First-principles data

| Formula | Case | Theory | Remark | Energy of solution with corundum consumed and monoclinic ZrO2 released [eV per Al] | Absolute difference in vacuum-level step between the doped and undoped films [eV] |
|---|---|---|---|---|---|
| a free-standing (101) film of 6 cation layers cut from tetragonal (P42/nmc) ZrO2 | indexed on a 3.6 × 3.6 × 5.2 Å cell, 1×2 cell, bare, doped with 2 Al for Zr and 1 O vacancy per 91 Å² cell, dopants in the middle layers | r²SCAN on r²SCAN+rVV10 geometries | not checked against measurements | 0.964 | 0.26 |